Relaxed structures from a DFT study of these cases:
- a 2-atom Al cluster on bare RuO2(110)
- a single Al adatom on bare RuO2(110)
- a 3-atom Al cluster on bare RuO2(110)
- a 4-atom Al cluster on bare RuO2(110)
- a 5-atom Al cluster on bare RuO2(110)
- a 6-atom Al cluster on bare RuO2(110)

They can include metastable forms and reference structures, such as a clean host or a free molecule. Learned potentials proposed many of the starting structures, and made any amorphous part.

A slab (Al5O72Ru36, net moment 4.3 μB), relaxed in PBEsol with the first 36 atoms held:
113
Lattice="11.253 0 0 -4.1649 10.4539 0 0 0 27.3" pbc="T T F"
O 0 0 2
O 8.684 1.742 2
O 6.114 3.484 2
O 3.544 5.227 2
O 0.975 6.969 2
O -1.595 8.711 2
O 2.367 0.725 3.229
Ru 4.342 0.871 3.229
Ru 9.968 0.871 3.229
O 6.316 1.017 3.229
O -0.202 2.467 3.229
Ru 1.772 2.613 3.229
Ru 7.399 2.613 3.229
O 3.747 2.759 3.229
O 8.481 4.21 3.229
Ru -0.797 4.356 3.229
Ru 4.829 4.356 3.229
O 1.177 4.502 3.229
O 5.912 5.952 3.229
Ru 2.259 6.098 3.229
Ru 7.886 6.098 3.229
O -1.393 6.244 3.229
O 3.342 7.694 3.229
Ru -0.31 7.84 3.229
Ru 5.316 7.84 3.229
O 7.291 7.986 3.229
O 0.772 9.437 3.229
Ru -2.88 9.582 3.229
Ru 2.747 9.582 3.229
O 4.721 9.728 3.229
O 0 0 4.457
O 8.684 1.742 4.457
O 6.114 3.484 4.457
O 3.544 5.227 4.457
O 0.975 6.969 4.457
O -1.595 8.711 4.457
O 4.366 0.913 5.117
O 1.802 2.652 5.117
O -0.781 4.381 5.115
O 7.896 6.122 5.12
O 5.335 7.858 5.12
O 2.764 9.607 5.115
Ru 5.645 0.027 6.334
O 1.99 0.168 6.328
Ru 3.072 1.765 6.34
O -0.57 1.895 6.32
Ru 0.506 3.512 6.334
O 8.095 3.636 6.335
Ru -2.08 5.237 6.332
O 5.525 5.381 6.329
Ru 6.606 6.977 6.336
O 2.952 7.124 6.336
Ru 4.04 8.718 6.332
O 0.377 8.883 6.32
Ru 0.018 0.012 6.379
O 6.742 1.629 6.412
Ru 8.718 1.755 6.356
O 4.156 3.363 6.424
Ru 6.129 3.507 6.414
O 1.589 5.124 6.412
Ru 3.559 5.249 6.414
O -0.988 6.852 6.395
Ru 0.974 7.006 6.356
O 7.695 8.583 6.396
Ru -1.591 8.732 6.379
O 5.136 10.329 6.396
O -0.811 4.349 7.547
O 2.746 9.567 7.547
O 4.36 0.851 7.563
O 1.747 2.623 7.563
O 7.866 6.07 7.566
O 5.298 7.811 7.566
O 0.122 0.117 8.287
O 8.833 1.95 8.257
O 1.111 7.186 8.256
O -1.529 8.866 8.287
O 6.14 3.663 8.351
O 3.7 5.319 8.352
O 6.423 1.186 9.266
O 1.294 4.664 9.267
Ru 7.62 2.793 9.408
Ru -0.678 4.477 9.435
O -1.305 6.387 9.363
Ru 2.342 6.372 9.41
O 7.354 8.079 9.398
Ru 2.815 9.74 9.435
O 4.822 9.863 9.362
Ru 4.366 1.001 9.516
Ru 10.172 1.084 9.468
Ru 1.884 2.685 9.516
Ru 7.94 6.171 9.462
Ru 5.364 7.918 9.463
Ru -0.186 8.108 9.472
Ru -2.75 9.772 9.528
O 3.811 2.854 9.618
O 8.627 4.347 9.627
Ru 4.873 4.421 9.646
O 3.415 7.881 9.629
O -0.084 2.639 9.668
O 5.973 6.043 9.692
O 0.888 9.61 9.67
O 2.452 0.851 9.829
O 6.175 3.279 10.883
O 3.33 5.208 10.881
Al 6.318 1.497 11.091
Al 1.621 4.68 11.092
Al -1.082 6.585 11.199
Al 7.509 8.306 11.245
Al 4.925 10.143 11.197
O 7.351 0.056 11.496
O -0.1 5.104 11.498
O 8.414 6.785 11.546
O 5.762 8.587 11.546

A slab (Al5O72Ru36, net moment 6 μB), relaxed in r2SCAN+rVV10 with the first 36 atoms held:
113
Lattice="11.253 0 0 -4.1649 10.4539 0 0 0 27.3" pbc="T T F"
O 0 0 2
O 8.684 1.742 2
O 6.114 3.484 2
O 3.544 5.227 2
O 0.975 6.969 2
O -1.595 8.711 2
O 2.367 0.725 3.229
Ru 4.342 0.871 3.229
Ru 9.968 0.871 3.229
O 6.316 1.017 3.229
O -0.202 2.467 3.229
Ru 1.772 2.613 3.229
Ru 7.399 2.613 3.229
O 3.747 2.759 3.229
O 8.481 4.21 3.229
Ru -0.797 4.356 3.229
Ru 4.829 4.356 3.229
O 1.177 4.502 3.229
O 5.912 5.952 3.229
Ru 2.259 6.098 3.229
Ru 7.886 6.098 3.229
O -1.393 6.244 3.229
O 3.342 7.694 3.229
Ru -0.31 7.84 3.229
Ru 5.316 7.84 3.229
O 7.291 7.986 3.229
O 0.772 9.437 3.229
Ru -2.88 9.582 3.229
Ru 2.747 9.582 3.229
O 4.721 9.728 3.229
O 0 0 4.457
O 8.684 1.742 4.457
O 6.114 3.484 4.457
O 3.544 5.227 4.457
O 0.975 6.969 4.457
O -1.595 8.711 4.457
O 4.349 0.866 5.108
O 1.772 2.613 5.107
O -0.805 4.361 5.108
O 7.88 6.102 5.115
O 5.316 7.84 5.113
O 2.752 9.579 5.114
Ru 3.06 1.74 6.334
Ru 0.485 3.486 6.334
Ru 9.161 5.233 6.341
Ru 1.471 10.447 6.341
Ru 0.002 0.001 6.362
O 1.983 0.141 6.375
O 6.71 1.593 6.393
Ru 8.677 1.747 6.417
O -0.602 1.893 6.375
O 4.147 3.333 6.375
Ru 6.121 3.479 6.417
O 8.088 3.634 6.394
O 1.562 5.086 6.375
Ru 3.544 5.225 6.362
O 5.519 5.37 6.397
O -1.003 6.823 6.394
Ru 0.967 6.973 6.417
Ru 6.586 6.979 6.371
O 2.947 7.114 6.396
O 7.686 8.566 6.397
Ru -1.587 8.707 6.417
Ru 4.046 8.701 6.37
O 0.383 8.858 6.393
O 5.114 10.31 6.396
O 4.342 0.871 7.571
O 1.773 2.613 7.568
O -0.797 4.355 7.571
O 7.872 6.107 7.607
O 5.313 7.842 7.627
O 2.76 9.573 7.605
O 0.032 0.044 8.247
O 3.515 5.181 8.248
O 8.648 1.766 8.392
O 6.151 3.458 8.392
O 0.94 6.993 8.392
O -1.557 8.687 8.392
Ru 4.344 0.87 9.433
Ru 1.773 2.613 9.443
Ru -0.798 4.356 9.433
Ru 10.033 0.941 9.473
Ru 4.767 4.284 9.474
Ru 2.219 6.012 9.473
Ru 7.96 6.048 9.482
Ru 2.682 9.627 9.48
Ru -2.836 9.667 9.474
O 2.39 0.756 9.558
O -0.181 2.499 9.558
O 3.727 2.727 9.558
O 1.156 4.47 9.558
Ru 5.323 7.836 9.623
O 6.288 1.039 9.684
Ru 7.399 2.61 9.703
O 8.511 4.18 9.69
O -1.354 6.227 9.691
Ru -0.307 7.841 9.703
O 0.741 9.454 9.684
O 5.929 5.935 9.765
O 3.328 7.698 9.761
O 7.312 7.977 9.765
O 4.712 9.74 9.761
O 8.763 1.472 11.014
O 6.035 3.748 11.015
O 1.255 6.996 11.014
O -1.869 8.687 11.015
O 3.657 5.39 11.121
O 6.979 10.289 11.121
Al 5.469 5.392 11.519
Al 2.993 7.076 11.516
Al 7.647 8.604 11.519
Al 5.166 10.281 11.516
Al 5.319 7.838 12.513

A slab (Al5O72Ru36, net moment 3.3 μB), relaxed in RPBE with the first 36 atoms held:
113
Lattice="11.253 0 0 -4.1649 10.4539 0 0 0 27.3" pbc="T T F"
O 0 0 2
O 8.684 1.742 2
O 6.114 3.484 2
O 3.544 5.227 2
O 0.975 6.969 2
O -1.595 8.711 2
O 2.367 0.725 3.229
Ru 4.342 0.871 3.229
Ru 9.968 0.871 3.229
O 6.316 1.017 3.229
O -0.202 2.467 3.229
Ru 1.772 2.613 3.229
Ru 7.399 2.613 3.229
O 3.747 2.759 3.229
O 8.481 4.21 3.229
Ru -0.797 4.356 3.229
Ru 4.829 4.356 3.229
O 1.177 4.502 3.229
O 5.912 5.952 3.229
Ru 2.259 6.098 3.229
Ru 7.886 6.098 3.229
O -1.393 6.244 3.229
O 3.342 7.694 3.229
Ru -0.31 7.84 3.229
Ru 5.316 7.84 3.229
O 7.291 7.986 3.229
O 0.772 9.437 3.229
Ru -2.88 9.582 3.229
Ru 2.747 9.582 3.229
O 4.721 9.728 3.229
O 0 0 4.457
O 8.684 1.742 4.457
O 6.114 3.484 4.457
O 3.544 5.227 4.457
O 0.975 6.969 4.457
O -1.595 8.711 4.457
O 4.348 0.867 5.15
O 1.772 2.614 5.15
O -0.803 4.36 5.15
O 7.88 6.102 5.16
O 5.316 7.84 5.164
O 2.753 9.578 5.16
Ru 0.001 0.001 6.402
O 1.979 0.136 6.426
O 6.712 1.597 6.447
Ru 3.061 1.74 6.402
O -0.605 1.889 6.427
O 4.15 3.338 6.427
Ru 0.484 3.487 6.402
O 8.086 3.63 6.447
O 1.566 5.09 6.427
Ru 3.544 5.226 6.403
Ru 9.159 5.235 6.407
O 5.515 5.366 6.449
O -1 6.826 6.447
O 2.945 7.109 6.449
O 7.688 8.571 6.449
Ru 4.049 8.7 6.45
O 0.38 8.854 6.447
O 5.118 10.314 6.449
Ru 1.474 10.445 6.407
Ru 8.678 1.745 6.464
Ru 6.12 3.482 6.464
Ru 0.97 6.974 6.464
Ru 6.584 6.981 6.45
Ru -1.59 8.707 6.464
O 4.344 0.87 7.659
O 1.772 2.614 7.66
O -0.799 4.357 7.659
O 7.874 6.106 7.698
O 5.317 7.84 7.725
O 2.759 9.574 7.698
O 0.027 0.04 8.332
O 3.518 5.188 8.332
O 8.647 1.755 8.479
O 6.151 3.471 8.479
O 0.95 6.999 8.479
O -1.569 8.682 8.479
Ru 4.35 0.866 9.57
Ru 10.035 0.926 9.585
Ru 1.772 2.614 9.592
Ru 4.763 4.301 9.585
Ru -0.806 4.362 9.57
Ru 2.233 6.016 9.586
Ru 7.973 6.04 9.62
Ru 2.663 9.64 9.62
Ru -2.853 9.665 9.585
O 2.384 0.76 9.685
O -0.177 2.497 9.685
O 3.721 2.732 9.685
O 1.159 4.468 9.686
O 6.293 1.057 9.806
Ru 7.399 2.613 9.817
O 8.504 4.168 9.808
O -1.345 6.239 9.808
Ru -0.309 7.842 9.817
Ru 5.317 7.84 9.813
O 0.727 9.444 9.806
O 5.929 5.94 9.91
O 3.326 7.704 9.909
O 7.309 7.976 9.91
O 4.707 9.741 9.909
O 8.766 1.509 11.185
O 6.031 3.716 11.185
O 1.222 6.98 11.185
O -1.84 8.704 11.185
O 3.643 5.373 11.363
O 6.99 10.309 11.364
Al 5.474 5.367 11.716
Al 2.963 7.073 11.715
Al 7.672 8.61 11.716
Al 5.159 10.312 11.716
Al 5.318 7.84 12.732

A slab (Al5O72Ru36, net moment 7 μB), relaxed in r2SCAN+rVV10 with the first 36 atoms held:
113
Lattice="11.253 0 0 -4.1649 10.4539 0 0 0 27.3" pbc="T T F"
O 0 0 2
O 8.684 1.742 2
O 6.114 3.484 2
O 3.544 5.227 2
O 0.975 6.969 2
O -1.595 8.711 2
O 2.367 0.725 3.229
Ru 4.342 0.871 3.229
Ru 9.968 0.871 3.229
O 6.316 1.017 3.229
O -0.202 2.467 3.229
Ru 1.772 2.613 3.229
Ru 7.399 2.613 3.229
O 3.747 2.759 3.229
O 8.481 4.21 3.229
Ru -0.797 4.356 3.229
Ru 4.829 4.356 3.229
O 1.177 4.502 3.229
O 5.912 5.952 3.229
Ru 2.259 6.098 3.229
Ru 7.886 6.098 3.229
O -1.393 6.244 3.229
O 3.342 7.694 3.229
Ru -0.31 7.84 3.229
Ru 5.316 7.84 3.229
O 7.291 7.986 3.229
O 0.772 9.437 3.229
Ru -2.88 9.582 3.229
Ru 2.747 9.582 3.229
O 4.721 9.728 3.229
O 0 0 4.457
O 8.684 1.742 4.457
O 6.114 3.484 4.457
O 3.544 5.227 4.457
O 0.975 6.969 4.457
O -1.595 8.711 4.457
O 4.332 0.876 5.114
O 1.781 2.617 5.114
O -0.781 4.36 5.107
O 7.899 6.104 5.103
O 5.317 7.848 5.101
O 2.733 9.594 5.107
Ru 0.499 3.485 6.346
Ru -2.069 5.228 6.33
Ru 6.605 6.974 6.326
Ru 4.015 8.729 6.319
Ru -0.006 0.011 6.402
Ru 5.614 0.011 6.357
O 1.972 0.144 6.395
O 6.71 1.601 6.384
Ru 3.061 1.732 6.366
Ru 8.688 1.747 6.407
O -0.591 1.897 6.37
O 4.147 3.338 6.4
Ru 6.126 3.486 6.38
O 8.103 3.633 6.353
O 1.575 5.081 6.394
Ru 3.542 5.232 6.402
O 5.521 5.379 6.373
O -0.984 6.822 6.402
Ru 0.991 6.969 6.436
O 2.954 7.123 6.375
O 7.685 8.574 6.394
Ru -1.585 8.71 6.407
O 0.384 8.857 6.397
O 5.107 10.316 6.376
O 5.321 7.846 7.542
O 4.308 0.882 7.616
O 1.781 2.607 7.616
O -0.789 4.355 7.582
O 7.9 6.095 7.563
O 2.728 9.599 7.55
O 8.724 1.764 8.345
O 6.207 3.537 8.287
O 3.528 5.238 8.337
O -1.58 8.697 8.33
O -0.018 0.08 8.353
O 1.034 6.95 8.416
Ru -0.759 4.362 9.443
Ru 7.938 6.095 9.428
Ru 5.37 7.845 9.403
Ru 1.772 2.643 9.489
Ru 4.926 4.456 9.453
O 5.988 5.997 9.534
O 7.31 7.95 9.513
Ru -2.967 9.548 9.533
Ru 2.932 9.476 9.508
Ru 4.465 0.855 9.582
O 6.432 0.998 9.613
Ru 7.478 2.683 9.564
O 8.538 4.242 9.628
O 1.192 4.508 9.628
O -1.365 6.228 9.619
Ru -0.331 7.786 9.576
O 0.846 9.394 9.646
O 4.833 9.704 9.634
Ru 9.98 0.903 9.689
O -0.187 2.518 9.692
O 3.813 2.761 9.731
Ru 2.31 6.06 9.686
O 3.45 7.593 9.691
O 2.376 0.729 9.854
O 7.087 10.45 10.77
O 6.041 3.506 10.855
O -1.629 8.757 10.9
O 8.575 1.593 11.038
O 3.655 4.921 11
O 1.081 7.178 11.01
Al 7.065 0.739 11.358
Al 1.396 8.879 11.355
Al -1.263 10.379 11.407
Al 4.347 3.289 11.471
Al 4.787 0.94 12.634

A slab (Al5O72Ru36, net moment 5 μB), relaxed in RPBE with the first 36 atoms held:
113
Lattice="11.253 0 0 -4.1649 10.4539 0 0 0 27.3" pbc="T T F"
O 0 0 2
O 8.684 1.742 2
O 6.114 3.484 2
O 3.544 5.227 2
O 0.975 6.969 2
O -1.595 8.711 2
O 2.367 0.725 3.229
Ru 4.342 0.871 3.229
Ru 9.968 0.871 3.229
O 6.316 1.017 3.229
O -0.202 2.467 3.229
Ru 1.772 2.613 3.229
Ru 7.399 2.613 3.229
O 3.747 2.759 3.229
O 8.481 4.21 3.229
Ru -0.797 4.356 3.229
Ru 4.829 4.356 3.229
O 1.177 4.502 3.229
O 5.912 5.952 3.229
Ru 2.259 6.098 3.229
Ru 7.886 6.098 3.229
O -1.393 6.244 3.229
O 3.342 7.694 3.229
Ru -0.31 7.84 3.229
Ru 5.316 7.84 3.229
O 7.291 7.986 3.229
O 0.772 9.437 3.229
Ru -2.88 9.582 3.229
Ru 2.747 9.582 3.229
O 4.721 9.728 3.229
O 0 0 4.457
O 8.684 1.742 4.457
O 6.114 3.484 4.457
O 3.544 5.227 4.457
O 0.975 6.969 4.457
O -1.595 8.711 4.457
O 7.899 6.105 5.149
O 5.326 7.846 5.143
O 2.737 9.593 5.145
O 4.334 0.875 5.157
O 1.778 2.614 5.162
O -0.786 4.36 5.152
Ru 5.609 0.012 6.424
O 6.71 1.608 6.444
Ru 3.071 1.733 6.441
O -0.599 1.89 6.434
O 4.146 3.347 6.449
Ru 0.497 3.48 6.411
Ru 6.116 3.49 6.429
O 8.094 3.63 6.416
O 1.574 5.087 6.448
Ru -2.071 5.229 6.404
Ru 3.537 5.234 6.446
O 5.512 5.377 6.422
Ru 6.608 6.973 6.394
O 2.949 7.122 6.427
Ru 4.019 8.729 6.38
O 5.111 10.322 6.441
Ru 0 0.011 6.462
O 1.975 0.14 6.451
Ru 8.684 1.749 6.462
O -0.982 6.828 6.468
Ru 0.988 6.97 6.49
O 7.693 8.579 6.455
Ru -1.586 8.713 6.462
O 0.381 8.851 6.455
O 5.319 7.844 7.632
O 2.725 9.592 7.633
O 4.327 0.868 7.699
O 1.776 2.601 7.706
O -0.793 4.356 7.675
O 7.894 6.087 7.664
O 8.708 1.782 8.441
O 6.172 3.559 8.381
O 3.519 5.248 8.425
O -1.587 8.711 8.432
O -0.013 0.064 8.452
O 1.039 6.955 8.521
Ru 5.352 7.851 9.536
Ru 1.74 2.654 9.621
Ru -0.771 4.366 9.582
Ru 4.876 4.459 9.598
Ru 7.923 6.096 9.587
O 7.305 7.944 9.637
Ru 2.915 9.476 9.63
O 6.408 1.002 9.709
Ru 7.443 2.686 9.66
O 5.971 6 9.682
O -1.381 6.234 9.728
Ru -0.323 7.794 9.707
Ru -2.968 9.545 9.68
Ru 4.433 0.869 9.788
Ru 9.981 0.894 9.792
O -0.211 2.507 9.814
O 3.773 2.763 9.822
O 8.519 4.244 9.759
O 1.178 4.513 9.76
Ru 2.31 6.055 9.832
O 0.836 9.4 9.765
O 4.82 9.723 9.758
O 3.435 7.6 9.865
O 2.375 0.744 10.046
O 0.035 0.02 10.915
O 6.021 3.502 11.008
O -1.654 8.736 11.096
O 8.542 1.617 11.163
O 3.647 4.884 11.237
O 1.079 7.168 11.188
Al 6.988 0.809 11.526
Al 4.326 3.199 11.645
Al 1.336 8.915 11.551
Al -1.25 10.371 11.634
Al 4.799 0.893 12.973

A slab (Al6O72Ru36, net moment 1.8 μB), relaxed in PBEsol with the first 36 atoms held:
114
Lattice="11.253 0 0 -4.1649 10.4539 0 0 0 27.3" pbc="T T F"
O 0 0 2
O 8.684 1.742 2
O 6.114 3.484 2
O 3.544 5.227 2
O 0.975 6.969 2
O -1.595 8.711 2
O 2.367 0.725 3.229
Ru 4.342 0.871 3.229
Ru 9.968 0.871 3.229
O 6.316 1.017 3.229
O -0.202 2.467 3.229
Ru 1.772 2.613 3.229
Ru 7.399 2.613 3.229
O 3.747 2.759 3.229
O 8.481 4.21 3.229
Ru -0.797 4.356 3.229
Ru 4.829 4.356 3.229
O 1.177 4.502 3.229
O 5.912 5.952 3.229
Ru 2.259 6.098 3.229
Ru 7.886 6.098 3.229
O -1.393 6.244 3.229
O 3.342 7.694 3.229
Ru -0.31 7.84 3.229
Ru 5.316 7.84 3.229
O 7.291 7.986 3.229
O 0.772 9.437 3.229
Ru -2.88 9.582 3.229
Ru 2.747 9.582 3.229
O 4.721 9.728 3.229
O 0 0 4.457
O 8.684 1.742 4.457
O 6.114 3.484 4.457
O 3.544 5.227 4.457
O 0.975 6.969 4.457
O -1.595 8.711 4.457
O 4.342 0.871 5.108
O 1.771 2.614 5.108
O -0.812 4.366 5.115
O 7.886 6.098 5.127
O 5.331 7.83 5.115
O 2.748 9.582 5.108
Ru 5.626 0 6.315
Ru 3.058 1.742 6.315
Ru 0.473 3.494 6.318
Ru 4.045 8.702 6.318
O 1.967 0.139 6.37
O 6.717 1.603 6.37
Ru 8.685 1.743 6.388
O -0.602 1.883 6.368
O 4.144 3.348 6.37
Ru 6.115 3.485 6.385
O 8.081 3.624 6.385
O 1.572 5.089 6.368
Ru 3.545 5.229 6.388
Ru 9.167 5.229 6.362
O 5.516 5.363 6.385
O -0.997 6.833 6.385
Ru 0.974 6.967 6.389
Ru 6.605 6.967 6.362
O 2.947 7.107 6.368
O 7.691 8.572 6.385
Ru -1.596 8.71 6.385
O 0.376 8.848 6.37
O 5.121 10.313 6.368
Ru 7.087 10.452 6.388
O 4.342 0.871 7.54
O 1.775 2.611 7.517
O -0.802 4.359 7.545
O 5.321 7.837 7.545
O 2.744 9.585 7.517
O 7.886 6.098 7.593
O 8.696 1.746 8.319
O 6.096 3.458 8.317
O 3.543 5.239 8.319
O 0.976 6.957 8.319
O -1.577 8.738 8.317
O 7.077 10.45 8.319
Ru 4.342 0.871 9.427
Ru 1.802 2.593 9.383
Ru 2.717 9.603 9.384
O 2.393 0.738 9.538
Ru 9.969 0.871 9.546
O 6.29 1.004 9.538
Ru 7.372 2.563 9.518
O 3.744 2.731 9.538
Ru -0.689 4.282 9.536
Ru 4.792 4.312 9.518
Ru 2.26 6.098 9.546
Ru -0.273 7.884 9.518
Ru 5.208 7.913 9.536
O 0.774 9.465 9.538
Ru -2.853 9.633 9.518
O -0.132 2.404 9.565
O 8.51 4.184 9.612
O 1.262 4.46 9.565
O 5.877 5.969 9.612
Ru 7.886 6.098 9.577
O -1.358 6.227 9.612
O 3.257 7.736 9.565
O 7.262 8.012 9.611
O 4.651 9.792 9.565
O 6.12 3.494 10.804
O -1.601 8.702 10.804
O 8.788 1.849 10.852
O 3.605 5.363 10.852
O 0.914 6.833 10.852
O 6.984 10.347 10.852
Al 9.112 3.516 11.397
Al -0.515 5.914 11.397
Al 5.034 6.281 11.397
Al 6.66 8.68 11.396
Al 6.895 4.635 11.948
Al -2.375 7.56 11.947

A slab (Al6O72Ru36, net moment 2 μB), relaxed in PBEsol with the first 36 atoms held:
114
Lattice="11.253 0 0 -4.1649 10.4539 0 0 0 27.3" pbc="T T F"
O 0 0 2
O 8.684 1.742 2
O 6.114 3.484 2
O 3.544 5.227 2
O 0.975 6.969 2
O -1.595 8.711 2
O 2.367 0.725 3.229
Ru 4.342 0.871 3.229
Ru 9.968 0.871 3.229
O 6.316 1.017 3.229
O -0.202 2.467 3.229
Ru 1.772 2.613 3.229
Ru 7.399 2.613 3.229
O 3.747 2.759 3.229
O 8.481 4.21 3.229
Ru -0.797 4.356 3.229
Ru 4.829 4.356 3.229
O 1.177 4.502 3.229
O 5.912 5.952 3.229
Ru 2.259 6.098 3.229
Ru 7.886 6.098 3.229
O -1.393 6.244 3.229
O 3.342 7.694 3.229
Ru -0.31 7.84 3.229
Ru 5.316 7.84 3.229
O 7.291 7.986 3.229
O 0.772 9.437 3.229
Ru -2.88 9.582 3.229
Ru 2.747 9.582 3.229
O 4.721 9.728 3.229
O 0 0 4.457
O 8.684 1.742 4.457
O 6.114 3.484 4.457
O 3.544 5.227 4.457
O 0.975 6.969 4.457
O -1.595 8.711 4.457
O 4.357 0.868 5.111
O 1.783 2.613 5.103
O -0.804 4.367 5.103
O 7.866 6.117 5.116
O 5.312 7.836 5.131
O 2.759 9.575 5.12
Ru 3.067 1.739 6.314
Ru 0.485 3.494 6.297
Ru 9.15 5.247 6.318
Ru 1.475 10.447 6.33
Ru -0.001 0.005 6.391
O 1.97 0.141 6.371
O 6.726 1.6 6.377
Ru 8.692 1.743 6.388
O -0.598 1.889 6.362
O 4.149 3.35 6.377
Ru 6.119 3.482 6.384
O 8.083 3.627 6.368
O 1.574 5.095 6.377
Ru 3.546 5.232 6.39
O 5.517 5.362 6.388
O -0.999 6.84 6.367
Ru 0.974 6.976 6.382
Ru 6.593 6.971 6.374
O 2.945 7.108 6.373
O 7.687 8.578 6.399
Ru -1.594 8.713 6.381
Ru 4.038 8.703 6.357
O 0.378 8.852 6.363
O 5.124 10.312 6.385
O 4.363 0.869 7.54
O 1.792 2.612 7.514
O -0.813 4.382 7.472
O 7.886 6.117 7.564
O 5.29 7.825 7.613
O 2.745 9.571 7.576
O -0.008 0.028 8.338
O 8.715 1.718 8.318
O 6.114 3.452 8.315
O 3.55 5.268 8.324
O 1.01 7.023 8.318
O -1.551 8.775 8.308
Ru 4.423 0.881 9.426
Ru 1.87 2.583 9.388
Ru -0.622 4.257 9.392
O 2.484 0.761 9.533
O 6.364 0.998 9.539
Ru 7.413 2.561 9.512
O 3.805 2.74 9.506
O 8.583 4.139 9.477
Ru 4.814 4.327 9.501
O 1.278 4.437 9.487
Ru 2.206 6.068 9.527
O -1.243 6.233 9.455
Ru -0.242 7.944 9.517
Ru 2.803 9.614 9.457
Ru -2.813 9.716 9.531
Ru 10.007 0.894 9.617
O -0.076 2.43 9.571
Ru 8.028 6.053 9.559
Ru 5.416 7.926 9.561
O 0.845 9.487 9.601
O 5.988 5.94 9.667
O 4.738 9.756 9.658
O 7.379 8.016 9.78
O 3.298 7.718 9.931
O 0.047 0.006 10.696
O 6.186 3.584 10.834
O 8.832 1.968 10.934
O 3.525 5.234 10.853
O 0.855 6.806 10.897
O -1.613 8.757 10.89
Al -0.673 5.957 11.237
Al 9.021 3.712 11.27
Al 4.167 6.808 11.327
Al 6.545 5.245 11.383
Al -2.938 7.702 11.387
Al 8.538 5.712 13.004

A slab (Al6O72Ru36, net moment 2.7 μB), relaxed in PBEsol with the first 36 atoms held:
114
Lattice="11.253 0 0 -4.1649 10.4539 0 0 0 27.3" pbc="T T F"
O 0 0 2
O 8.684 1.742 2
O 6.114 3.484 2
O 3.544 5.227 2
O 0.975 6.969 2
O -1.595 8.711 2
O 2.367 0.725 3.229
Ru 4.342 0.871 3.229
Ru 9.968 0.871 3.229
O 6.316 1.017 3.229
O -0.202 2.467 3.229
Ru 1.772 2.613 3.229
Ru 7.399 2.613 3.229
O 3.747 2.759 3.229
O 8.481 4.21 3.229
Ru -0.797 4.356 3.229
Ru 4.829 4.356 3.229
O 1.177 4.502 3.229
O 5.912 5.952 3.229
Ru 2.259 6.098 3.229
Ru 7.886 6.098 3.229
O -1.393 6.244 3.229
O 3.342 7.694 3.229
Ru -0.31 7.84 3.229
Ru 5.316 7.84 3.229
O 7.291 7.986 3.229
O 0.772 9.437 3.229
Ru -2.88 9.582 3.229
Ru 2.747 9.582 3.229
O 4.721 9.728 3.229
O 0 0 4.457
O 8.684 1.742 4.457
O 6.114 3.484 4.457
O 3.544 5.227 4.457
O 0.975 6.969 4.457
O -1.595 8.711 4.457
O 4.348 0.901 5.094
O 1.761 2.614 5.11
O -0.829 4.36 5.107
O 7.877 6.099 5.114
O 5.333 7.834 5.112
O 2.771 9.576 5.092
Ru 5.624 0.005 6.284
Ru 3.082 1.742 6.345
Ru 0.458 3.506 6.303
O 1.562 5.087 6.332
Ru 9.148 5.215 6.334
Ru 6.602 6.971 6.338
Ru 4.049 8.714 6.314
O 0.388 8.841 6.339
Ru 0.008 0.015 6.384
O 1.985 0.112 6.355
O 6.724 1.602 6.362
Ru 8.694 1.735 6.445
O -0.597 1.896 6.364
O 4.142 3.363 6.382
Ru 6.108 3.477 6.358
O 8.077 3.607 6.407
Ru 3.529 5.239 6.397
O 5.501 5.364 6.393
O -0.999 6.808 6.352
Ru 0.979 6.96 6.383
O 2.944 7.124 6.372
O 7.689 8.589 6.411
Ru -1.582 8.685 6.369
O 5.149 10.311 6.411
O 4.378 0.79 7.487
O 1.729 2.711 7.507
O 2.763 9.665 7.453
O -0.831 4.375 7.582
O 7.861 6.077 7.555
O 5.329 7.823 7.564
O 6.14 3.374 8.31
O 0.931 6.877 8.303
O -1.524 8.587 8.298
O 0.24 0.343 8.441
O 3.356 5.311 8.386
O 8.771 1.671 8.452
Ru 2.025 1.251 8.722
O 3.631 2.427 9.35
Ru 4.742 4.281 9.264
Ru 3.142 9.436 9.26
Ru 7.751 6.087 9.439
Ru 7.346 2.6 9.51
Ru -0.936 4.395 9.463
O 5.773 5.871 9.543
Ru -0.362 7.681 9.549
Ru 5.309 7.813 9.468
Ru 4.12 0.439 9.612
O 8.354 4.205 9.571
Ru 2.172 6.118 9.645
O -1.566 6.22 9.593
O 7.251 7.965 9.599
Ru -2.582 9.518 9.585
O 4.989 9.702 9.614
O 6.268 0.857 9.671
O 0.955 9.156 9.657
Ru 10.019 0.913 9.78
O 1.029 4.593 9.77
O -0.435 2.656 10.178
Al 1.327 2.941 10.291
O 3.359 7.671 10.356
O 0.348 0.184 11.024
O 8.398 1.503 11.028
Al 4.123 2.666 11.116
O 0.92 6.968 11.128
Al 1.841 8.445 11.133
Al 6.777 0.937 11.416
Al 1.963 0.608 11.622
O 2.351 2.485 11.687
Al 4.443 0.217 12.249
O 5.334 1.83 12.212
O 1.895 9.836 12.249
O 2.912 0.011 12.958
